Within QSGW, 4H-Ge [P63/mmc] (-2.4% uniaxial strain along [11-20]) (remark: doubtful) is found to have a theoretical Eg^dir of 0.865 eV. fluorite-type SrCl2 [Fm-3m] (-3% biaxial strain in the (001) plane) was studied in GW (G₀W₀@PBE), where its theoretical Eg^dir equals 7.820 eV. In the lab, unstrained SrCl2 (Fm-3m) shows a band gap of 7.5 eV. AgInSe2 [R-3m] (+1.5% biaxial strain in the (11-20) plane) was studied in PBEsol, where its mean density of states in a window of roughly ±0.2 eV centred on EF equals 0.371 states/eV per atom, its Fermi-surface average of vF equals 4.539 10⁵ m/s, its strain energy per atom equals 2.920 meV per atom and its average in-plane normal stress (+ tensile, − compressive) equals 1.448 GPa. CoB [Pnma] was studied in LDA, where its enthalpy of formation equals -0.50 eV per atom. TaRuN [P4/nmm, No. 129] was studied in PBEsol, where its V/N equals 11.8 Å³ per atom. NaCuC2 [P4/mmm, No. 123] (uniaxial strain ε = +1% along [100]) was studied in r2SCAN (remark: doubtful), where its relative permittivity εr (electronic contribution, averaged over directions) equals 4.519 and its mean long-wavelength refractive index equals 2.126. Within HISS+SOC, MgCdSe2 [I-42d] is found to have a Γ-point frequency of the computational cell's topmost phonon branch of 294.4 cm⁻¹. Mn5Al2 [R-3m, No. 166] was studied in SevenNet-0 (machine-learned potential), where its enthalpy of formation equals -0.13 eV per atom. Within PBEsol, YScCTe [P63mc, No. 186] (fixed YScCSe cell) is found to have a mean density of states in a window of roughly ±0.2 eV centred on EF of 0.211 states/eV per atom. Within PBEsol, MgNbGa2 [P4/mmm] (on the lattice of MgZrGa2) is found to have a lowest zone-centre optic mode frequency (negative when imaginary) of 129.3 cm⁻¹. Within r2SCAN, In2Ga2Se3Te [Cm, No. 8] (remark: doubtful: it includes the strain energy of another functional's geometry) is found to have an enthalpy of formation of -0.61 eV per atom. Within PBEsol, Ir2CoNi [C2/m, No. 12] is found to have a V/N of 12.5 Å³ per atom.